[PET-OMAD-S (machine-learned potential)] ordered Ta0.5Nb0.5W [F-43m, No. 216]: shear modulus (Hill average) = 67.29 GPa, Young's modulus (Hill average) = 183.6 GPa, elastic constant C11 = 318.7 GPa, elastic constant C12 = 179.3 GPa, elastic constant C44 = 65.73 GPa, Poisson's ratio (Hill average) = 0.364